Calculated properties

In2O3 (Ia-3) with P on 3.12% of the In sites (9.5×10²⁰ cm⁻³), periodic array of neutral dopants, site beside 6 O, at the undoped r2SCAN lattice, site symmetry 2, no spin-orbit coupling
functional: HSE06 on r2SCAN geometries
remark: not checked against measurements
carrier group velocity at the Fermi surface divided by that of the pristine host band, corrected for the array's zone folding: 1.01
Fermi-surface spectral weight of the unfolded band: 89 %
contribution of phosphorus orbitals to the band on the Fermi surface (FS): 0.6 %
contribution of the replaced host atom to the band at the Fermi surface before doping: 1.6 %

2H-MoTe2 (P63/mmc) with Br on 1% of the Te sites (2.6×10²⁰ cm⁻³), bulk layered crystal, periodic array of neutral dopants, at the undoped r2SCAN+rVV10 lattice, site symmetry m, no spin-orbit coupling
functional: LAK on r2SCAN+rVV10 geometries
remark: not checked against measurements; another form is close in energy, and other methods may prefer it
v_doped/v_undoped (conduction band velocity, supercell folding corrected, at the filling level for one electron per dopant): 0.95
spectral weight of the unfolded conduction band at the level corresponding to one electron per dopant: 94 %
Br-derived fraction of the conduction band (CB) at the nominal Fermi level for one electron per impurity: 0.2 %
conduction-band character from the original atom on the dopant site before substitution, at the one-electron-per-dopant Fermi level: 0.2 %

wurtzite CdSe (P6₃mc) in which I replaces 6.25% of the Se atoms, a dopant density of 1.1×10²¹ cm⁻³, periodic array of neutral dopants, at the undoped r2SCAN+rVV10 lattice, no spin-orbit coupling
functional: LAK on r2SCAN geometries
remark: not checked against measurements
carrier group velocity at the Fermi surface divided by that of the pristine host band, corrected for the array's zone folding: 0.99
Fermi-surface spectral weight of the unfolded band: 95 %
contribution of iodine orbitals to the band on the Fermi surface (FS): 2.5 %
contribution of the replaced host atom to the band at the Fermi surface before doping: 3.3 %

selenium-doped 2H-MoTe2 (P63/mmc) at a doping level of 5.4×10²⁰ atoms/cm³ (2.08% Te-site substitution), bulk layered crystal, periodic array of neutral dopants, at the undoped r2SCAN+rVV10 lattice, no spin-orbit coupling
functional: LAK on r2SCAN+rVV10 geometries
remark: not checked against measurements
v_doped/v_undoped (conduction band velocity, supercell folding corrected, at the filling level for one electron per dopant): 0.99
spectral weight of the unfolded conduction band at the level corresponding to one electron per dopant: 98 %
Se-derived fraction of the conduction band (CB) at the nominal Fermi level for one electron per impurity: 0.4 %
conduction-band character from the original atom on the dopant site before substitution, at the one-electron-per-dopant Fermi level: 0.5 %

MgZnO2 (Pmc21) with 12.5% of the Zn sites occupied by In (2.6×10²¹ cm⁻³), ordered alloy, periodic array of neutral dopants, at the undoped r2SCAN lattice, no spin-orbit coupling
functional: r2SCAN
remark: not checked against measurements
carrier group velocity at the Fermi surface divided by that of the pristine host band, corrected for the array's zone folding: 0.96
Fermi-surface spectral weight of the unfolded band: 75 %
contribution of indium orbitals to the band on the Fermi surface (FS): 28 %
contribution of the replaced host atom to the band at the Fermi surface before doping: 3.9 %

C-doped AlSb (F-43m, 5.4×10²⁰ cm⁻³, 3.12% of Sb sites substituted), periodic array of neutral dopants, at the undoped r2SCAN+rVV10 lattice, no spin-orbit coupling
functional: TASK on r2SCAN geometries
remark: not checked against measurements
carrier group velocity at the Fermi surface divided by that of the pristine host band, corrected for the array's zone folding: 0.98
Fermi-surface spectral weight of the unfolded band: 86 %
contribution of carbon orbitals to the band on the Fermi surface (FS): 0.5 %
contribution of the replaced host atom to the band at the Fermi surface before doping: 2.7 %

Ti-doped Ge (Fd-3m, 3.4×10²⁰ cm⁻³, 0.781 at.% substitutional Ti), periodic array of neutral dopants, at the undoped r2SCAN lattice, no spin-orbit coupling, conduction band edge taken at L
functional: TASK on r2SCAN geometries
remark: not checked against measurements
v_doped/v_undoped (conduction band velocity, supercell folding corrected, at the filling level for one electron per dopant): 0.69
spectral weight of the unfolded conduction band at the level corresponding to one electron per dopant: 86 %
Ti-derived fraction of the conduction band (CB) at the nominal Fermi level for one electron per impurity: 14 %
conduction-band character from the original atom on the dopant site before substitution, at the one-electron-per-dopant Fermi level: 0.8 %

AlAs (F-43m) with Sn on 1.56% of the Al sites (3.4×10²⁰ cm⁻³), periodic array of neutral dopants, at the undoped r2SCAN lattice, no spin-orbit coupling
functional: TASK on r2SCAN geometries
remark: not checked against measurements; dopant states pin the Fermi level, so the carrier count is an estimate
band velocity relative to the undoped band's (corrected for the array's band folding, conduction band, at the level that 0.5 electrons per dopant would reach): 0.96
spectral weight kept by the unfolded band (conduction band, at the level that 0.5 electrons per dopant would reach): 87 %
share of the band on Sn (conduction band, at the level that 0.5 electrons per dopant would reach): 8.7 %
share of the band on the replaced atom before doping (conduction band, at the level that 0.5 electrons per dopant would reach): 0.8 %

Si-doped rutile GeO2 (P42/mnm) with 2.08% of the Ge sites substituted (7.5×10²⁰ cm⁻³), periodic array of neutral dopants, at the undoped r2SCAN lattice, no spin-orbit coupling
functional: LAK on r2SCAN geometries
remark: not checked against measurements
v_doped/v_undoped (conduction band velocity, supercell folding corrected, at the filling level for one electron per dopant): 1
spectral weight of the unfolded conduction band at the level corresponding to one electron per dopant: 99 %
Si-derived fraction of the conduction band (CB) at the nominal Fermi level for one electron per impurity: 0.4 %
conduction-band character from the original atom on the dopant site before substitution, at the one-electron-per-dopant Fermi level: 1.2 %

lead-doped R3m InGaZnO4 with a dopant concentration of 3.1×10²¹ cm⁻³ (25% of the zinc sites), crystal with Ga and Zn in separate layers, periodic array of neutral dopants, at the undoped r2SCAN lattice, site symmetry m, no spin-orbit coupling
functional: LAK on r2SCAN geometries
remark: not checked against measurements; the host is distorted throughout the cell
v_doped/v_undoped (conduction band velocity, supercell folding corrected, at the filling level for one electron per dopant): 0.86
spectral weight of the unfolded conduction band at the level corresponding to one electron per dopant: 65 %
Pb-derived fraction of the conduction band (CB) at the nominal Fermi level for one electron per impurity: 7.9 %
conduction-band character from the original atom on the dopant site before substitution, at the one-electron-per-dopant Fermi level: 2.0 %

Cl_O-doped rutile-type GeO2 (P42/mnm) at 2.08% O-site occupancy (1.5×10^21 cm^-3), periodic array of neutral dopants, at the undoped r2SCAN lattice, no spin-orbit coupling
functional: HSE06 on r2SCAN geometries
remark: not checked against measurements
carrier group velocity at the Fermi surface divided by that of the pristine host band, corrected for the array's zone folding: 1.03
Fermi-surface spectral weight of the unfolded band: 93 %
contribution of chlorine orbitals to the band on the Fermi surface (FS): 1.9 %
contribution of the replaced host atom to the band at the Fermi surface before doping: 0.9 %

Ti-doped InP (F-43m, 6.1×10²⁰ cm⁻³, 3.12% of In sites substituted), periodic array of neutral dopants, at the undoped r2SCAN+rVV10 lattice, site symmetry -42m, no spin-orbit coupling
functional: LAK on r2SCAN geometries
remark: not checked against measurements; another form is close in energy, and other methods may prefer it
v_doped/v_undoped (conduction band velocity, supercell folding corrected, at the filling level for one electron per dopant): 0.93
spectral weight of the unfolded conduction band at the level corresponding to one electron per dopant: 80 %
Ti-derived fraction of the conduction band (CB) at the nominal Fermi level for one electron per impurity: 14 %
conduction-band character from the original atom on the dopant site before substitution, at the one-electron-per-dopant Fermi level: 1.9 %

GaAlAs2 (P-4m2) containing 1.4×10²¹ Mg atoms/cm³ in place of 12.5% of the Ga atoms, ordered alloy, periodic array of neutral dopants, at the undoped r2SCAN lattice, no spin-orbit coupling
functional: r2SCAN
remark: not checked against measurements
carrier group velocity at the Fermi surface divided by that of the pristine host band, corrected for the array's zone folding: 0.91
Fermi-surface spectral weight of the unfolded band: 83 %
contribution of magnesium orbitals to the band on the Fermi surface (FS): 1.3 %
contribution of the replaced host atom to the band at the Fermi surface before doping: 1.9 %

wurtzite CdS (P6₃mc) in which Cl replaces 6.25% of the S atoms, a dopant density of 1.2×10²¹ cm⁻³, periodic array of neutral dopants, at the undoped r2SCAN+rVV10 lattice, no spin-orbit coupling
functional: TASK on r2SCAN geometries
remark: not checked against measurements
carrier group velocity at the Fermi surface divided by that of the pristine host band, corrected for the array's zone folding: 0.99
Fermi-surface spectral weight of the unfolded band: 92 %
contribution of chlorine orbitals to the band on the Fermi surface (FS): 3.8 %
contribution of the replaced host atom to the band at the Fermi surface before doping: 3.0 %